Computed values

* orthorhombic Ir2MgSc2 [#71]: DFT-r2SCAN R(450 nm) 46 %, R(550 nm) 49 %, R(633 nm) 49 %, R(650 nm) 49 %
* orthorhombic AuCaRh [#74]: DFT-r2SCAN mean atomic volume 19.2 Å³/atom
* tetragonal La4Mn3RuSi4 [#115]: DFT-r2SCAN mean atomic volume 21.8 Å³/atom
* rhombohedral Cl6Li2MgZn [#146]: DFT-HSE06 calculated minimum vertical gap between the valence and conduction bands 5.65 eV, calculated band gap including spin-orbit coupling 5.62 eV
* tetragonal Cl5CuRb2 [#107]: r2SCAN+rVV10 closest Cu–Cl contact distance 2.22 Å, closest Rb–Cl contact distance 3.36 Å
* cubic Ca3Ga2Pd6 [#229]: DFT-r2SCAN volume-normalised absorption cross-section of a small spherical particle in water over 400–700 nm 24 μm²/μm³, volume-normalised absorption cross-section of a small spherical particle in water over 700–1350 nm 7.2 μm²/μm³
* rhombohedral Hf2ScZr4 [#166]: DFT-r2SCAN average Bader charge of Sc 0.96 e, average Bader charge of Hf -0.15 e, average Bader charge of Zr -0.10 e
* tetragonal As3GaLa2Pd4 [#115]: DFT-r2SCAN position of the reflectivity dip 600 nm, reflectance at the dip 41 %
* trigonal Ag8In3Y [#156]: DFT-r2SCAN ΔE_f -0.10 eV/atom
* tetragonal Co2IrTi [#123]: DFT-r2SCAN modulus of the Ti atomic spin moment with SO coupling 0.44 μ_B, modulus of the Co atomic spin moment with SO coupling 1.66 μ_B, modulus of the Ir atomic spin moment with SO coupling 0.24 μ_B, total spin magnetization with SOC 2.78 μB per formula unit
* Na2PdNpO6 [R-3]: DFT-r2SCAN ΔE_f -1.98 eV/atom
* tetragonal Cl5Cs2Mn [#107]: r2SCAN+U+rVV10 saturation magnetic polarisation J_s 0.18 T
* trigonal AmBa3O9Ta2 [#164]: DFT-HSE06 calculated band gap E_g 0.35 eV
* tetragonal CaIn8Li4 [#139]: DFT-r2SCAN volume-normalised absorption cross-section of a small spherical particle in water over 400–700 nm 11 μm²/μm³, volume-normalised absorption cross-section of a small spherical particle in water over 700–1350 nm 2.8 μm²/μm³
* CuBS2 [P21]: DFT-r2SCAN Pugh's ratio B/G 2.14, longitudinal sound velocity 5.38 km/s, transverse speed of sound 2.88 km/s, average acoustic velocity 3.22 km/s, Debye temperature (Θ_D) 382 K, κ_min 0.99 W m⁻¹ K⁻¹
* orthorhombic AgRu2Sc8 [#44]: DFT-r2SCAN unscreened intraband plasma energy 1.78 eV, smallest eigenvalue of the unscreened plasma frequency tensor 1.25 eV, energy of the lowest-lying plasmon 12.32 eV, solar absorptance of an opaque sample 48 %, VLT (10 nm film) 24 %, width of the energy range where the principal components of Re ε differ in sign 0.00 eV
* orthorhombic O3PdSe [#62]: r2SCAN + spin-orbit coupling SOC-induced valence-band spin splitting 0.00 meV, valence-band linear Rashba/Dresselhaus spin-splitting coefficient 0.00 eV Å, spin splitting of the conduction band 0.00 meV, spin-splitting coefficient α_CB 0.00 eV Å
* Sc2IrGe [P21/m]: DFT-r2SCAN closest Ir–Ge contact distance 2.71 Å, closest Sc–Ir contact distance 2.75 Å
* Rh6Zn5Sn [Cmmm]: DFT-r2SCAN ΔE_f -0.50 eV/atom
* triclinic Cs2O2Pb [#2]: r2SCAN+rVV10 VB1–VB2 splitting 0.10 eV
* KMn3FeO8 [Cm]: r2SCAN+U energy offset ΔE to the next same-spin valence band 0.18 eV
* tetragonal CuGa12Mg3 [#123]: DFT-r2SCAN ΔE_f 0.00 eV/atom
* trigonal MgO6ThU [#163]: DFT-r2SCAN size of the O NMR quadrupolar coupling C_Q 0.827 MHz, highest O NQR frequency 0.226 MHz
* Cs3(SeO4)F [I4/mcm]: DFT-r2SCAN hole eff. mass (ab plane) 5.4 mₑ
* monoclinic La3Ni4Sn2 [#12]: DFT-r2SCAN density of states at the Fermi energy including spin-orbit interaction 0.58 per eV per atom
* rhombohedral LaNaSTe [#166]: DFT-HSE06 calculated minimum vertical gap between the valence and conduction bands 3.54 eV, calculated band gap including spin-orbit coupling 2.90 eV, calculated E_g^dir (with SOC) 3.36 eV
* Hf4Cu2S [C2/m]: DFT-r2SCAN volume-normalised absorption cross-section of a small spherical particle in water over 400–700 nm 18 μm²/μm³, volume-normalised absorption cross-section of a small spherical particle in water over 700–1350 nm 5.9 μm²/μm³
* Rb2CaVF6 [Fm-3m]: r2SCAN+U electric field gradient V_zz at Rb 0.00 ×10²¹ V/m², electric field gradient V_zz at Ca 0.00 ×10²¹ V/m², electric field gradient V_zz at V 0.00 ×10²¹ V/m², electric field gradient V_zz at F 3.92 ×10²¹ V/m², asymmetry parameter of the electric field gradient at F 0.00
* orthorhombic Al3Nb3Ti2 [#47]: DFT-r2SCAN plasma frequency 3.30 eV, rms band velocity at the Fermi level 3.04 ×10⁵ m/s, λ × ρ_0 15.2 ×10⁻¹⁶ Ω m², lowest Drude plasma frequency 3.02 eV, Drude plasma energy (maximum over directions) 3.52 eV, electrical resistivity times electron mean free path (ρ·λ) for transport along the best axis 13.3 ×10⁻¹⁶ Ω m²
* tetragonal In5RhYb [#123]: DFT-r2SCAN ΔE_f -0.52 eV/atom
* tetragonal GaGeLaMg2 [#107]: DFT-r2SCAN (ρλ)_max (worst transport axis) 28.6 ×10⁻¹⁶ Ω m², transport spin polarisation 24 %
* cubic H6LaNaOs [#216]: DFT-r2SCAN effective mass of electrons 0.89 mₑ